Computed values

We ran r2SCAN with a full core hole on an O atom (neighbours Zn at 1.89 Å (which has 3 O), Ga at 1.92 Å (4 O), Ga at 2.13 Å (5 O), In at 2.22 Å (5 O); 1.81 Å from the defect) at an O vacancy (charge +2; the missing O was bonded to 1 In, 1 Ga and 2 Zn; nearest metals Zn at 2.0 Å, Ga at 2.1 Å, Zn at 2.1 Å, In at 2.9 Å and Zn at 3.1 Å) in low-density amorphous InGaZnO4 (4.75 g/cm³) (1 eV broadening, energy scale calibrated to ZnO's measured peak) (remark: such values missed their lab check; a learned potential made the glass) and found that its O K-edge onset energy (σ = 0.25 Mb) is 532.42 eV, its absorption-weighted mean photon energy ⟨E⟩ at the O K edge from 528 to 548 eV is 538.84 eV, its X-ray absorption peak energy E_p (O K edge, 1st of 3 peaks) is 533.8 eV, its O K-edge photoabsorption peak location (no. 2 of 3) is 536.9 eV and its energy of the 3rd of 3 absorption maxima at the oxygen K edge is 545.0 eV.
When an O atom (neighbours In at 2.06 Å (which has 5 O), In at 2.15 Å (6 O), In at 2.17 Å (5 O)) in amorphous In2O3 (defect-free, quenched sample 4, 1 eV broadening, energy scale calibrated to ZnO's measured peak) is calculated with r2SCAN with half a core hole (remark: such values missed their lab check; a learned potential made the glass), the O K-edge onset energy (σ = 0.25 Mb) is 530.44 eV, the absorption-weighted mean photon energy ⟨E⟩ at the O K edge from 528 to 548 eV is 538.42 eV, the X-ray absorption peak energy E_p (O K edge, 1st of 3 peaks) is 532.7 eV, the O K-edge photoabsorption peak location (no. 2 of 3) is 537.6 eV and the energy of the 3rd of 3 absorption maxima at the oxygen K edge is 541.6 eV.
When an O atom (neighbours Ga at 1.84 Å (which has 4 O), Ga at 1.84 Å (4 O), In at 2.08 Å (5 O)) in amorphous In-Ga oxide (In:Ga = 1:1) (defect-free, quenched sample 4, 1 eV broadening, energy scale calibrated to ZnO's measured peak) is calculated with LAK with a full core hole on r2SCAN geometries (remark: such values missed their lab check; a learned potential made the glass), the O K-edge onset energy (σ = 0.25 Mb) is 532.87 eV, the absorption-weighted mean photon energy ⟨E⟩ at the O K edge from 528 to 548 eV is 538.60 eV, the X-ray absorption peak energy E_p (O K edge, 1st of 2 peaks) is 534.8 eV and the O K-edge photoabsorption peak location (no. 2 of 2) is 540.1 eV.